Computed values

formula	space group	functional	remark	result
Pb2Ti2P3Cl3	P-6m2, no. 187	r2SCAN+SOC	-	density of states within about 0.2 eV of the Fermi level 0.456 states/eV per atom
HfWSi4	C2/m, no. 12	WC	-	density of states within about 0.2 eV of the Fermi level 0.290 states/eV per atom
AlB2-type holmium diboride	-	LDA	doubtful	density of states within about 0.2 eV of the Fermi level 3.510 states/eV per atom; spin polarisation near the Fermi level -91.14 %
ordered MnS0.5Te0.5	R3m, no. 160	PW91	-	density of states within about 0.2 eV of the Fermi level 0.545 states/eV per atom; mean Fermi velocity 1.793 10⁵ m/s; spin polarisation near the Fermi level -48.39 %; largest spin moment on one atom 4.242 μB